Computed values

At the PBEsol+DMFT level, the (100) surface of CoGe2 in C2/m (3.6 Å film) shows a largest lasting moment of a d shell in the paramagnet of 0.102 μB, a largest instantaneous moment of a d shell of 1.369 μB and a mass enhancement of the quasiparticles of 1.191.